We ran SCAN on trigonal Bi2 C1 N2 O2 in P-3m1, no. 164 and found that its calculated electronic band gap is 2.18 eV.
When rhombohedral Ta5 Ti2 in R-3m, no. 166 is calculated with PBEsol, the calculated electronic band gap is 0.00 eV.
When Zr3Ni4Sb2As2 in I-42m is calculated with HSE06, the calculated electronic band gap is 0.77 eV.
We ran vdW-DF3-opt2 on orthorhombic C1 I2 Se4 in Pna2_1, no. 33 (fixed CBr2Se4 cell) (remark: doubtful: it relaxed to a cell whose proportions differ from the given one's by over 8%) and found that its calculated electronic band gap is 1.12 eV.
When cubic Cs2 F6 K1 Sb1 in Fm-3m, no. 225 is calculated with PBEsol, the calculated electronic band gap is 4.05 eV.
When rhombohedral Ni1 Pt2 Si3 in R3m, no. 160 is calculated with PBEsol+DMFT, the calculated electronic band gap is 0.00 eV.
We ran PBEsol+DMFT on orthorhombic Mg3 Mo1 N4 in Pmn2_1, no. 31 ((010)-plane biaxial strain: +0.75%) and found that its calculated electronic band gap is 3.61 eV.
When tetragonal Ag2 Al3 Mo2 Ni1 in P4mm, no. 99 is calculated with SCAN, the calculated electronic band gap is 0.00 eV.
We ran MS0 on tetragonal B1 Cu2 Rh4 Sc2 in I4/mmm, no. 139 and found that its calculated electronic band gap is 0.00 eV.
We ran rev-vdW-DF2 on tetragonal Na2 O6 Ru1 Sc1 in P4/mmm, no. 123 (P4/mmm-type order, 67% pairs of dissimilar atoms) and found that its calculated electronic band gap is 0.00 eV.
We ran PBEsol on orthorhombic S1 Sb3 Y4 in Pmm2, no. 25 ((100)-plane biaxial strain: +0.5%) and found that its calculated electronic band gap is 0.00 eV.
When Sc4AsSb2Bi in P2/m (at 1 GPa) is calculated with HSE06, the calculated electronic band gap is 0.00 eV.
When Mg2Zn3S5 in Imm2 (+1% uniaxial strain along [010], other dimensions held) is calculated with HSE06, the calculated electronic band gap is 3.61 eV.
Experimentally, unstrained Cu2ZnSiS4 (orthorhombic, wurtzite-derived, Pmn21) has a band gap of 3.25 eV. When wurtz-stannite Cu2ZnSiS4 (-0.75% axial strain in the [001] direction) is calculated with PBEsol, the calculated electronic band gap is 1.39 eV.
When tetragonal Nb1 O6 Sc1 Sr2 in I4/m, no. 87 is calculated with evGW0@r²SCAN, the calculated electronic band gap is 5.07 eV.
When trigonal Cu1 S2 Y1 in P3m1, no. 156 is calculated with optB86b-vdW, the calculated electronic band gap is 1.43 eV.